Computed values

## Au1 Ba1 Se3 (No. 11), p-type carriers
r2SCAN + spin-orbit coupling results
remark: The undoped crystal's own electrons and holes change the coefficient by 10 μV/K or more up to 10²¹ per cm³ at 300 K, up to 10²¹ at 600 K and up to 10²¹ at 900 K, and the second set's often at heavier doping and lower temperature too. Those values, of which some even have their sign reversed, hang on the overlap, and on giving electrons and holes the same relaxation time. r2SCAN can close a real gap. HSE06 gives these bands no gap
Seebeck coefficient at room temperature and a carrier concentration of 1e+20 cm⁻³: 0 μV/K
Seebeck coefficient at room temperature and a carrier concentration of 1e+21 cm⁻³: -3 μV/K

## YBiO3 (R3c), holes
HSE06 + spin-orbit coupling results
Seebeck coefficient at room temperature and a carrier concentration of 1e+18 cm⁻³: 726 μV/K
Seebeck coefficient at room temperature and a carrier concentration of 1e+19 cm⁻³: 527 μV/K
Seebeck coefficient at room temperature and a carrier concentration of 1e+20 cm⁻³: 330 μV/K
Seebeck coefficient at room temperature and a carrier concentration of 1e+21 cm⁻³: 142 μV/K

## Cd1 Se4 Zn3 (No. 115), p-type carriers
HSE06 + spin-orbit coupling results
Seebeck coefficient at room temperature and a carrier concentration of 1e+21 cm⁻³: 37 μV/K

## Ba6 Nb2 O11 (No. 1), p-type carriers
r2SCAN + spin-orbit coupling results
remark: The holes are so heavy that they may hop rather than move in bands, which the calculation assumes
Seebeck coefficient at room temperature and a carrier concentration of 1e+18 cm⁻³: 752 μV/K
Seebeck coefficient at room temperature and a carrier concentration of 1e+19 cm⁻³: 553 μV/K
Seebeck coefficient at room temperature and a carrier concentration of 1e+20 cm⁻³: 354 μV/K
Seebeck coefficient at room temperature and a carrier concentration of 1e+21 cm⁻³: 147 μV/K